First-principles data

An O atom (bonded to 2 In and 1 Zn at 1.86 to 2.09 Å) in amorphous phase of InGaZnO<sub>4</sub> (3 K/ps quench) (defect-free quenched configuration #1) was studied in DFT (r2SCAN) (remark: such values missed their lab check; a learned potential made the glass), where its oxygen-17 quadrupolar coupling C_Q equals 5.12 MHz and its quadrupolar asymmetry equals 0.24.